In2Sn5 in C2/m was studied in RPBE (remark: doubtful: it includes the strain energy of another functional's geometry), where its E_form equals 0.1 eV per atom. Ga7P4As2Sb in R3m was studied in PBEsol (remark: doubtful: it includes the strain energy of another functional's geometry), where its E_form equals -0.3 eV per atom. FeCoMn in P3m1 was studied in LDA (remark: doubtful: it includes the strain energy of another functional's geometry), where its E_form equals 0.0 eV per atom. B2NAs in P-6m2 was studied in LDA (remark: doubtful: it includes the strain energy of another functional's geometry), where its E_form equals 0.6 eV per atom. Within PBE, Mo2SSe3 in P-3m1 (remark: doubtful: it includes the strain energy of another functional's geometry) is found to have an E_form of -0.7 eV per atom. CsNbWO6 in Imma was studied in AM05 (remark: doubtful: it includes the strain energy of another functional's geometry), where its E_form equals -2.5 eV per atom. Mn5FeSn2 in Amm2 was studied in LDA (remark: doubtful: it includes the strain energy of another functional's geometry), where its E_form equals 0.5 eV per atom. 3R-MoSSe in R3m was studied in rVV10, where its E_form equals -0.8 eV per atom.